Computed values

CuLaSe2 [#166] by DFT (LDA) → enthalpy of formation -1.0 eV per atom
MgPt2Sn [I4/mmm] by DFT (r2SCAN) → enthalpy of formation -0.6 eV per atom
NbTiCN [#99] by DFT (LDA) (remark: doubtful: it includes the strain energy of another functional's geometry) → enthalpy of formation -1.3 eV per atom
Sc4CuC2S [#187] by PET-OMat-S (machine-learned potential) → enthalpy of formation -0.8 eV per atom
Al5GaP3As3 [#25] by DFT (r2SCAN) → enthalpy of formation -0.7 eV per atom
Al2CdS4 [#166] by vdW-DF3-opt2 → enthalpy of formation -1.0 eV per atom
MoV2N3 [#155] by PET-OMAD-S (machine-learned potential) → enthalpy of formation -1.2 eV per atom
Zn3BeSTe3 [#160] by DFT-PBEsol → enthalpy of formation -0.4 eV per atom
NiScMg [#107] by DFT (LDA) → enthalpy of formation -0.3 eV per atom
Zr4InAl [P-6m2] by hybrid DFT (HSE06) → enthalpy of formation -0.3 eV per atom
FrLaS2 [P63/mmc] by LAK (remark: doubtful: it includes the strain energy of another functional's geometry) → enthalpy of formation -2.2 eV per atom
AlGa4As2Sb3 [#8] by PBEsol+D3(BJ) (remark: doubtful: it includes the strain energy of another functional's geometry) → enthalpy of formation -0.1 eV per atom